First-principles data

Formula; Symmetry; lab value; Theory; Remark; Formation energy [eV/atom]
Zr6PdTe2; P-62m; -; HSE06; doubtful: it includes the strain energy of another functional's geometry; -0.73
BaAl2O4 (barium aluminate); Ama2, no. 40; BaAl2O4 (hexagonal, P63): formation enthalpy -2324.2 kJ/mol (298 K); LDA; -; -3.47
CrAl12; Im-3; -; MACE-MPA-0 (machine-learned potential); -; -0.07
TaMo2S6 (tantalum molybdenum sulfide); Cm, no. 8; -; vdW-DF-cx; doubtful: it includes the strain energy of another functional's geometry; -1.20